With DFT (PBE), we obtain for Mn4AsP3 [P-6m2] a formation energy of -0.40 eV/atom. Calculations on Co3Pd [C2/m] (spins ferromagnetic) with DFT (PBE) (remark: doubtful: it includes the strain energy of another functional's geometry) yield a formation energy of 0.09 eV/atom. Calculations on In2SeS [P-6m2] with PBE+D3(BJ) yield a formation energy of -0.54 eV/atom. Calculations on Sn2CdIn [Fm-3m] with DFT (PBE) yield a formation energy of 0.09 eV/atom. Calculations on SnMoS4 [P2/m] with r2SCAN+rVV10 yield a formation energy of -0.57 eV/atom. Calculations on Cu2SnHfO4 [Cm] with vdW-DF-cx yield a formation energy of -1.61 eV/atom. Experimentally, CdSiP2 (I-42d) has a formation enthalpy of -108.8 kJ/mol. Calculations on CdSiP2 [P3m1] with PET-MAD-S 1.6 (machine-learned potential) yield a formation energy of -0.06 eV/atom. With DFT-LDA, we obtain for ZrMoSi4 [P2] (remark: doubtful: it includes the strain energy of another functional's geometry) a formation energy of -0.57 eV/atom. With r2SCAN meta-GGA, we obtain for ReMoSSe3 [P3m1] (remark: doubtful: it includes the strain energy of another functional's geometry) a formation energy of -0.47 eV/atom. With MS2, we obtain for BaCaZr2O6 [Cmmm] (remark: doubtful: it includes the strain energy of another functional's geometry) a formation energy of -3.41 eV/atom. Measurements on GeS (orthorhombic, Pnma) find a formation enthalpy of -69 kJ/mol. With r2SCAN meta-GGA, we obtain for GeS [F-43m] a formation energy of 0.16 eV/atom. Calculations on KAsGeO [R3m] with MACE-MPA-0 (machine-learned potential) (remark: doubtful: it relaxed to a cell whose proportions differ from the given one's by over 8%) yield a formation energy of -0.47 eV/atom. Calculations on Ta2TiSi6 [C222] with MACE-MPA-0 (machine-learned potential) yield a formation energy of -0.51 eV/atom. Calculations on Tl3Ge [P6_3/mmc] with DFT-LDA yield a formation energy of 0.17 eV/atom. Calculations on BaZrTe3 [P63/mmc] with optB86b-vdW (remark: doubtful: it includes the strain energy of another functional's geometry) yield a formation energy of -1.20 eV/atom. With SCAN, we obtain for ZrNbS3Te [P3m1] (remark: doubtful: it includes the strain energy of another functional's geometry) a formation energy of -1.12 eV/atom.